## Cs₃FO₄Se in I4/mcm
HSE06 results
theoretical least direct gap: 6.23 eV
theoretical band gap with spin-orbit coupling: 6.20 eV

## C₂Ca₂F₂O₆Ra in Cmcm
r²SCAN results
theoretical least direct gap: 5.54 eV
theoretical band gap with spin-orbit coupling: 5.48 eV

## Na2NpSnSe4 in P2/m
HSE06 results
theoretical least direct gap: 0.93 eV

## AsCl₂Hg₂ in C2/m
HSE06 results
theoretical least direct gap: 2.75 eV
theoretical band gap with spin-orbit coupling: 2.16 eV
theoretical least direct gap with spin-orbit coupling: 2.74 eV

## As₄Bi₆MgO₂₀ in P-1
r²SCAN results
theoretical least direct gap: 4.02 eV
theoretical band gap with spin-orbit coupling: 3.51 eV

## CrSbSe in P213
HSE06 results
theoretical least direct gap: 1.39 eV
theoretical band gap with spin-orbit coupling: 0.91 eV

## Ba₂F₈La in Immm
HSE06 results
theoretical least direct gap: 0.38 eV

## BrClEu₂O₂Zn in I4mm
HSE06 results
theoretical least direct gap: 2.42 eV

## F₆K₃V in C2/m
HSE06 results
theoretical least direct gap: 3.70 eV

## MgNaS₃Sb in P2₁/m
HSE06 results
theoretical least direct gap: 2.08 eV
theoretical band gap with spin-orbit coupling: 1.84 eV
theoretical least direct gap with spin-orbit coupling: 1.97 eV

## NaMgAs in P4/nmm
GW (G0W0@r²SCAN) results
theoretical least direct gap: 2.30 eV
quasiparticle weight at valence top: 0.76
quasiparticle weight at conduction bottom: 0.79
theoretical band gap with spin-orbit coupling: 2.22 eV
theoretical least direct gap with spin-orbit coupling: 2.22 eV

## CsLaSSe in R3m
HSE06 results
theoretical least direct gap: 3.35 eV
theoretical band gap with spin-orbit coupling: 2.91 eV
theoretical least direct gap with spin-orbit coupling: 3.22 eV

## Cl₅K₂Pr in Pnma
HSE06 results
remark: 4f levels left out
theoretical least direct gap: 6.09 eV

## C₁₀H₈CuN₂O₆PV in P-1
HSE06 results
theoretical least direct gap: 3.74 eV

## LiO₁₂Te₂V₃ in P-1
HSE06 results
theoretical least direct gap: 3.11 eV
theoretical band gap with spin-orbit coupling: 3.11 eV
theoretical least direct gap with spin-orbit coupling: 3.11 eV

## scheelite-type ErF₄Li
HSE06 results
remark: 4f levels left out
theoretical least direct gap: 10.30 eV

## AcGaS₃ in C2/m
HSE06 results
theoretical least direct gap: 2.82 eV
theoretical band gap with spin-orbit coupling: 2.73 eV
theoretical least direct gap with spin-orbit coupling: 2.73 eV

## double perovskite BiO₆Sr₂Y
r²SCAN results
theoretical least direct gap: 2.95 eV
theoretical band gap with spin-orbit coupling: 2.83 eV

## Br₆CeNaSr in P-31c
HSE06 results
theoretical least direct gap: 4.82 eV

## C₄H₈CoO₇ in P-1
HSE06 results
theoretical least direct gap: 3.63 eV

## lead bismuth oxyiodide in I4mm
HSE06 results
theoretical least direct gap: 3.06 eV
theoretical band gap with spin-orbit coupling: 2.05 eV
theoretical least direct gap with spin-orbit coupling: 2.16 eV
measured: PbBiO2I (I4/mmm): band gap 1.9 eV

## BaCaSn in P6₃mc
HSE06 results
theoretical least direct gap: 0.75 eV
theoretical band gap with spin-orbit coupling: 0.12 eV
theoretical least direct gap with spin-orbit coupling: 0.73 eV

## CsAg2CuS2 in C2/m
r²SCAN+rVV10 results
theoretical least direct gap: 2.33 eV

## K₂Ni₂S₄Zr in P-1
HSE06 results
theoretical least direct gap: 0.71 eV